Calculated properties

1. amorphous InGaZnO4 of low density (4.75 g/cm³), O atom (bonded to 2 In and 1 Ga; 3.16 Å from the defect) at interstitial H (charge +1; as a hydroxyl; nearest metals Zn at 2.4 Å, In at 2.5 Å, Zn at 2.6 Å, Ga at 3.3 Å and Ga at 3.7 Å): DFT-r2SCAN (remark: such values missed their lab check; a learned potential made the glass) ¹⁷O C_Q 4.97 MHz, quadrupole asymmetry parameter η 0.19